{"formula": "Al₃Sc (scandium trialuminide)", "sg": "Pm-3m", "case": "F trapped at a vacancy of Sc, F next to 3 Al", "xc": "RPBE on rescaled r²SCAN geometries", "remark": "not checked against measurements", "interstitial F–vacancy binding energy without zero-point correction (positive = attractive) [eV]": 0.90, "trapping energy of interstitial fluorine at the vacancy (positive if trapping is favourable, including r2SCAN zero-point energy) [eV]": 0.90}
{"formula": "polar orthorhombic (Pca21) Hf0.5Zr0.5O2 with Ta on 3.12% of the cation sites and N on 1.56% of the anion sites", "case": "stress-free, one quasi-random Zr16Hf15TaO63N cell", "xc": "PBEsol", "remark": "not checked against measurements", "Hill-averaged bulk modulus [GPa]": 215, "shear modulus (Voigt–Reuss–Hill average) [GPa]": 109}
{"formula": "amorphous HfO₂ surface bearing 6.7 OH groups per nm²", "case": "tetrakis(dimethylamido)hafnium adsorbed on a full inhibitor layer of butanethiol (bound by BuSH + OH* → C4H9S* + H2O; 3.3 per nm²), less one molecule per cell,, 1.19 nm² cell", "xc": "HSE06-D3(BJ)//r²SCAN+rVV10", "remark": "not checked against measurements; one patch of a glass that a learned potential made", "molecular adsorption energy (negative if bound) [eV]": -0.96}
{"formula": "H loss from SiH₂* to give SiH* and H* on the Si-terminated (210) facet of HfSi (axis convention b < c < a)", "xc": "harmonic transition-state theory on RPBE//rev-vdW-DF2", "log10(k_f/s⁻¹) at 200 °C": 7.8, "log10(k_f/s⁻¹) at 300 °C": 8.8, "log10(k_f/s⁻¹) at 400 °C": 9.5, "log10 k_b (s⁻¹ per site, unit coverages) at 300 °C": 11.7}
{"formula": "Si₃N₄/Al₀.₂₅Ga₀.₇₅N (polar faces)", "case": "Si atom (bonded to 1 H at 1.47 Å and 3 N at 1.69 to 1.74 Å; 5.1 Å into the amorphous Si3N4 from the interface at the N face (000-1) of Al0.25Ga0.75N) in a stack", "xc": "PBEsol ΔSCF on HSE06 geometries", "remark": "atoms' shifts narrowly missed their lab check; one small model of the interface; the frozen core made Si's shifts 12% too large in test molecules", "Si 2p binding energy shift relative to the average inside the amorphous Si₃N₄ [eV]": -0.65, "initial-state contribution to the Si 2p core-level shift relative to the mean line inside the amorphous Si₃N₄ [eV]": -0.71, "final-state contribution to the Si 2p core-level shift relative to the mean line inside the amorphous Si₃N₄ [eV]": 0.06}
{"formula": "a-InGaZnO (In:Ga:Zn = 2:2:1)", "case": "Zn atom (bonded to 4 O; 2.47 Å from the defect) at interstitial H (charge -1; as a hydroxyl; nearest metals Zn at 2.5 Å, In at 2.7 Å, In at 2.8 Å, Ga at 2.9 Å and Zn at 2.9 Å)", "xc": "r²SCAN", "remark": "not checked against measurements; a learned potential made the glass; it may ionize in a larger cell; metals trap two of the electrons, and in HSE06 such forms are almost never as stable as charge +1; includes a lasting rearrangement of the glass; without the cell's charged background, about 0.2 eV higher per unit of positive charge; with the core hole its sign may differ", "Zn 1s XPS binding energy shift (initial-state approximation) referenced to the mean of all Zn sites in the defect-free film [eV]": -0.32, "change in the atom's initial-state Zn 1s binding energy on introducing the defect [eV]": 0.41}
{"formula": "the gas-phase reaction cyclo[C(CHCH3)CHCHCHCH] → cyclo[C(CHCH2)CHCHCHCH] + H", "xc": "ωB97M(2)//PBE0-D3(BJ)", "ΔH_rxn at 298 K [kJ mol⁻¹]": 336.5}
{"formula": "the gas-phase reaction Hf(NMe2)3(OCH2CF3) → Hf(NMe2)3 + OCH2CF3", "xc": "a collision-limit estimate on ωB97M-V//PBE0-D3(BJ)", "remark": "not checked against measurements", "upper bound on log10(k∞/s⁻¹) at 200 °C": -38.3, "upper bound on log10(k∞/s⁻¹) at 300 °C": -28.1, "upper bound on log10(k∞/s⁻¹) at 400 °C": -20.9}
{"formula": "bare ruthenium(0001)", "case": "reaction [C6H17N2Si]* + Ru(dmpd)2 → dmpd* + [C6H17N2Si]Ru(dmpd)* (Ru(dmpd)2 = bis(2,4-dimethylpentadienyl)ruthenium) at a full inhibitor layer of bis(dimethylamino)dimethylsilane (bound by SiMe2(NMe2)2 → SiC6H17N2* + ½ H2; 1.9 per nm²), 1.57 nm² cell, gas at 10 Pa", "xc": "transition-state theory on optB88-vdW//r²SCAN+rVV10", "remark": "not checked against measurements; from a constrained structure, not a true saddle; the final products' energy is unknown; with estimated vibrations", "log10 of the site-normalised net rate (s⁻¹) at 150 °C, parallel reactions not considered": -33.3, "log10 of the site-normalised net rate (s⁻¹) at 250 °C, parallel reactions not considered": -27.5, "log10 of the site-normalised net rate (s⁻¹) at 350 °C, parallel reactions not considered": -23.5}
{"formula": "diamond cubic Si", "sg": "Fd-3m", "case": "Au on Si's site next to interstitial H, charge +1, spin 1/2, about C1 symmetry, nucleus: Si with 4 Si at 2.36 to 2.37 Å, 3.8 Å from the atom with the most spin", "xc": "DD-PBE0 on HSE06 geometries", "remark": "the isotropic part lacks core polarization", "²⁹Si isotropic hf coupling (A_xx + A_yy + A_zz)/3 [MHz]": -13.3, "anisotropic ²⁹Si hyperfine constant b (A∥ = a + 2b) [MHz]": -3.84}
{"formula": "Si₃N₄-on-silicon system with (111) substrate orientation", "case": "N atom (bonded to 2 Si at 1.65 to 1.67 Å with an angle of 120°; 0.0 Å from the defect's centre; 0.8 Å into the amorphous Si3N4 from the interface) at an N dangling bond (backed by two Si) (charge -1; 0.8 Å into the amorphous Si3N4 from the interface) in a stack", "xc": "HSE06 ΔSCF", "remark": "atoms' shifts narrowly missed their lab check; one small model of the interface", "N 1s core-electron binding energy shift (ΔCEBE), zeroed at the interior average of the amorphous Si₃N₄ film without the defect [eV]": -2.91}
{"formula": "clean (111) surface of platinum", "case": "C atom (in C9H9O3Ru; bonded to 3 C and Ru; one of 2 alike) of the adsorbed product of the step Ru(dmbd)(CO)3 → C9H9O3Ru* + H* (Ru(dmbd)(CO)3 dissociates at a C-H bond of one of the diene's methyls; dmbd = 2,3-dimethylbutadiene), coverage 0.94 per nm²", "xc": "PBEsol ΔSCF on r²SCAN+rVV10 geometries", "remark": "not checked against measurements; the program warned about the relaxation's electronic state; the product may have lower forms", "core-level C 1s binding-energy shift (relative to C bonded to 3 C and Ru in gaseous Ru(dmbd)(CO)3, after adding the adsorbate-free surface's work function) [eV]": -0.85}